| Formula | System | Functional | Slab deformation energy [eV] | Adsorbate distortion energy [eV] | Adsorbate-surface interaction energy relative to the deformed fragments [eV] | ΔE<sub>c</sub>,nl on adsorption (nonlocal dispersion term) [eV] |
|---|---|---|---|---|---|---|
| EtOH adsorbed on W(110), with half a layer of O in threefold hollows (2×1) | coverage 0.88 per nm², intact | r²SCAN+rVV10 | 0.08 | 0.07 | -1.18 | -0.35 |